* gas-phase dissociation MgMe(NH2) → MgMe + NH2: B2GP-PLYP-D3(BJ)//ωB97X-D3(BJ) (remark: not checked against measurements) bond dissociation energy at 0 K 3.56 eV
* gas-phase dissociation GeMe(OH) → GeMe + OH: B2GP-PLYP-D3(BJ)//ωB97X-D3(BJ) (remark: not checked against measurements) bond dissociation energy at 0 K 4.40 eV
* the gas-phase dissociation Zr(NMe2)4 → Zr(NMe2)3 + NMe2: r2SCAN-D4//ωB97X-D3(BJ) (remark: not checked against measurements) bond dissociation energy at 0 K 3.51 eV
* gas-phase dissociation BMe3(NH3) → BMe2(NH3) + CH3: CCSD(T)//ωB97X-D3(BJ) (remark: not checked against measurements) bond dissociation energy at 0 K 4.15 eV